Simulation summary

SrTh2N2F4 (space group I4/mmm) was studied in DFT-r2SCAN, where its ε_∞ equals 3.89, its frequency of the softest optical mode at the Brillouin-zone center equals 76 cm⁻¹, its highest Γ-point phonon frequency including LO–TO splitting equals 641 cm⁻¹ and its total hyperbolic bandwidth equals 420 cm⁻¹.
LiCaPd2Sb2 (space group P-3m1) was studied in linear response in PBEsol, where its EPC constant λ equals 0.84.